compound  case  method  remark  solute segregation energy to the energetically preferred site from a substitutional site in bulk NiAl (negative if bound) [eV]
NiAl (CsCl prototype), Σ3 (112)[1-10] symmetric tilt grain boundary, Mo on Ni site  one solute per 0.80 nm² of boundary area  PBEsol  not checked against measurements  -0.33